Task: estimate the r2SCAN meta-GGA result for the (110) surface of BaSnGeO5 (space group C2/c) (ending in O over Ba).
Answer: specific surface energy 0.9 J/m2

Task: estimate the r2SCAN meta-GGA result for the (210) facet of ordered GaAs0.75P0.25 (space group #215) (a half layer of As termination above 2 Ga).
Answer: specific surface energy 1.1 J/m2

Task: estimate the r2SCAN meta-GGA result for the (10-14) facet of AgF6Ru (space group #148) (F termination above F).
Answer: specific surface energy 0.2 J/m2

Q: What does r2SCAN+rVV10 give for the (20-1) facet of AsGe2Te4 (space group #12) (Te termination above Ge)?
A: The specific surface energy is 0.2 J/m2.